Calculated properties

With binary-encounter-Bethe (BEB) theory on G0W0 levels//ωB97X-D3(BJ), we obtain for gaseous BClI (name: chloroiodoboron) (remark: not checked against measurements) an electron energy at the peak of the ionisation cross section of 60 eV. With PBEsol (partly with r2SCAN force constants) + T-matrix and Boltzmann transport, we obtain for a Gd substitutional on Ga in β-Ga$_{2}$O$_{3}$ (RTA solution at 300 K for 1 × 10²⁰ charge-neutral defects per cm³ on octahedral gallium sites) (remark: the same calculation in r2SCAN missed its lab check) a phonon frequency at 50% cumulative lattice thermal conductivity of 2.2 THz and a MFP below which phonons contribute 50% of the lattice thermal conductivity of 35 nm. Calculations on BP (space group F-43m) doped with Si to 2.7×10²¹ cm⁻³ (6.25% substitution of B) (non-SOC calculation, ordered array of neutral impurities, host at its undoped r2SCAN lattice constants) with HSE06 on r2SCAN geometries (remark: this method missed its lab check) yield a computed bandgap shift upon doping, measured between the host-like band edges of -0.179 eV. Calculations on a Cd substitutional on Si in SiTi (Pnma) (rich limits from the elemental reference phases or the onset of spontaneous vacancy formation, neglecting secondary compound phases) with r2SCAN (remark: not checked against measurements) yield a heat of solution of bulk cadmium at the Ti-rich limit of 1.07 eV and a heat of solution of bulk cadmium at the Si-rich limit of 2.68 eV.